## PdPt3Cu4 (Im-3m, cubic)
LDA results
remark: doubtful: it includes the strain energy of another functional's geometry
energy of mixing from PdCu and PtCu in the Pm-3m structure: -8.246 meV/atom